First-principles data

According to HSE, MgZn5S3Se3 in P3m1, no. 156 ((0001)-plane biaxial strain: +1.2%) has a calculated band gap Eg of 2.78 eV. According to HISS, Cu2CdSnTe3S in Cm, no. 8 (remark: doubtful) has an electron effective mass of 0.13 mₑ. According to PET-MAD-S 1.6 (machine-learned potential), SrCaO2 in P4/nmm, no. 129 ((2+2) SL) has an average κL at room temperature of 7.384 W/(m·K), a phonon thermal conductivity κph in the plane normal to c at room temperature of 7.640 W/(m·K), a phonon thermal conductivity along the c-axis at room temperature of 6.872 W/(m·K) and a directionally averaged lattice thermal conductivity at room temperature without isotope scattering of 7.415 W/(m·K). At the PET-OMat-S (machine-learned potential) level, Al3B2As5 in R3m shows a frequency of the lowest Γ-point optical mode (negative values denote imaginary frequencies) of 53.03 cm-1.